{"compound": "the gas-phase dissociative electron attachment e⁻ + TiPh(OMe)3 → TiPh(OMe)2⁻ + OCH3", "method": "ωB97M-V//ωB97X-D3(BJ)", "remark": "not checked against measurements", "E_th (thermochemical, 0 K) [eV]": 3.57}
{"compound": "gas-phase dissociative ionization e⁻ + SiI(NMe2) → SiI + NMe2⁺ (rearranged) + 2 e⁻", "method": "r²SCAN-D4//ωB97X-D3(BJ)", "remark": "not checked against measurements", "E_th (thermochemical, 0 K) [eV]": 9.65}
{"compound": "gas-phase dissociative ionization e⁻ + YEt2(OH) → YEt(OH) + C2H5⁺ + 2 e⁻", "method": "PBE0-D3(BJ)//ωB97X-D3(BJ)", "remark": "not checked against measurements", "E_th (thermochemical, 0 K) [eV]": 10.72}
{"compound": "gas-phase dissociative electron attachment e⁻ + PH(NEt2)2 → P(NEt2)2⁻ + H", "method": "PBE0-D3(BJ)//ωB97X-D3(BJ)", "remark": "not checked against measurements", "E_th (thermochemical, 0 K) [eV]": 2.57}
{"compound": "the gas-phase ion-pair formation e⁻ + MnCp(OH) → Mn(OH)⁺ + Cp⁻ + e⁻", "method": "CCSD(T)//ωB97X-D3(BJ)", "remark": "not checked against measurements", "E_th (thermochemical, 0 K) [eV]": 9.11}
{"compound": "gas-phase ion-pair formation e⁻ + Te(NH2)(NEt2) → Te(NH2)⁻ + NEt2⁺ (rearranged) + e⁻", "method": "PBE0-D3(BJ)//ωB97X-D3(BJ)", "remark": "not checked against measurements", "E_th (thermochemical, 0 K) [eV]": 5.39}
{"compound": "reaction BCl2(NiPr2)(g) + e⁻ → BCl2⁺(g) + NiPr2(g) + 2e⁻", "method": "ωB97M-V//ωB97X-D3(BJ)", "remark": "not checked against measurements", "E_th (thermochemical, 0 K) [eV]": 12.50}
{"compound": "the gas-phase dissociative ionization e⁻ + BMe2(StBu) → BMe2⁺ + StBu + 2 e⁻", "method": "CCSD(T)//ωB97X-D3(BJ)", "remark": "not checked against measurements", "E_th (thermochemical, 0 K) [eV]": 10.60}